Simulation summary

[optB88-vdW] rhombohedral AuGaSeTe (R3m, no. 160): heat of formation = -0.1 eV/atom
[rVV10] SnPBr (P3m1): heat of formation = -0.3 eV/atom